Calculated properties

the Hf-Be compound Hf3Be in P63/mmc was studied in DFT (r2SCAN) (remark: doubtful: it includes the strain energy of another functional's geometry), where its enthalpy of mixing ΔH_mix with respect to pure P63/mmc beryllium and P63/mmc hafnium equals 139.8 meV per atom. Within PET-OMAD-S (machine-learned potential), the Hf-Be compound HfBe7 in P-6m2 (remark: doubtful: the cell and its end members may not have kept one structure) is found to have an enthalpy of mixing ΔH_mix with respect to pure P63/mmc beryllium and P63/mmc hafnium of 229.9 meV per atom.